## CdI2-type hafnium diselenide, -1% (0001) biaxial strain
DFT (LDA) results
lowest optical phonon at the zone centre (negative if imaginary): 101.6 cm⁻¹